Compound, Theory, Interface distance d_int [angstrom]
Ni(111)/α-cristobalite-structured SiO₂(001), r²SCAN+rVV10, 1.45
Rh(001)/HfSi₂(101), r²SCAN+rVV10, 1.37